DFT results

PBEsol ΔSCF on r2SCAN+rVV10 geometries predicts that a Si atom (in C4H12NSi; bonded to 2 H and N, and to 3 O of the surface) of the adsorbed product of the step O-H* + SiH2(NEt2)2 → O-SiH2(NEt2)* + HNEt2 on chlorinated α-Al2O3(0001), with 5.1 terminal Cl and 5.1 bridging OH per nm² (coverage 0.73 per nm²) (remark: not checked against measurements; the product may have lower forms) has a Si 2p3/2 XPS binding-energy shift referenced to Si bonded to 2 H and 2 N in gaseous H2Si[N(C2H5)2]2 of 2.23 eV.
PBEsol ΔSCF on r2SCAN+rVV10 geometries predicts that a Si atom (in SiH; bonded to H, and to N and 2 Ta of the surface) of reacted SiH3 (split into SiH (on N and Ta) and 2 × H (on Ta)) on clean cubic TaN(100) in a distorted geometry (coverage 0.65 per nm²) (remark: not checked against measurements; the thin slab distorts; the surface is metastable, as it has a lower form; the slab is probably too thin, so it may be 0.4 eV off; other products may be lower) has a XPS chemical shift of Si 2p3/2 vs. Si bonded to 4 H in SiH4(g) (adsorbate-free surface work function added) of -3.90 eV.
r2SCAN ΔSCF on r2SCAN+rVV10 geometries predicts that a Si atom (in a molecule with no bond to the surface; bonded to O and 3 C) of intact adsorbed SiMe3(OMe) on Ru(0001), with a quarter layer of O in hcp hollows (2×2) (coverage 0.99 per nm²) (remark: not checked against measurements; the hole is probably overscreened in this small cell) has a core-level Si 2p3/2 binding-energy shift (relative to Si bonded to O and 3 C in gaseous SiMe3(OMe), after adding the adsorbate-free surface's work function) of -0.11 eV and a final-state (screening) part of the Si 2p3/2 shift (relative to Si bonded to O and 3 C in gaseous SiMe3(OMe), after adding the adsorbate-free surface's work function) of -1.66 eV.
PBEsol ΔSCF on r2SCAN+rVV10 geometries predicts that a Si atom (in C3H9Si; bonded to 3 C, and to O of the surface) of reacted SiMe3F (split into C3H9Si (on O) and F (on Hf)) on hydroxylated monoclinic HfO2(-111), with 2.3 terminal OH and 2.3 bridging OH per nm² (coverage 0.76 per nm²) (remark: not checked against measurements; other products may be lower) has a core-level Si 2p3/2 binding-energy shift (relative to Si bonded to F and 3 C in gaseous SiMe3F) of -0.64 eV.